Calculated properties

| Compound | System | Theory | Remark | ⁷¹Ga quadrupole coupling C_Q (eQV_zz/h) [MHz] |
|---|---|---|---|---|
| non-crystalline In-Ga oxide of metal composition In:Ga = 1:5 | Ga atom (bonded to 5 O; 3.41 Å from the defect) at interstitial H (charge -1; as a hydroxyl; nearest metals Ga at 2.4 Å, Ga at 2.7 Å, In at 2.7 Å, Ga at 2.8 Å and In at 3.2 Å) | LAK on r²SCAN geometries | such values missed their lab check; a learned potential made the glass; it may ionize in a larger cell; metals trap two of the electrons, and in HSE06 such forms are almost never as stable as charge +1 | 22.9 |